Computed values

formula	symmetry	method	volume per atom [Å3/atom]
Y2Ru2Zn2C	C2/m, #12	r²SCAN	17.3
Fe4Zn	I4/m	r²SCAN	12.1
CaPtZn	Cmcm	r²SCAN	19.8
Ag6Se2F	C2/m, #12	r²SCAN	17.9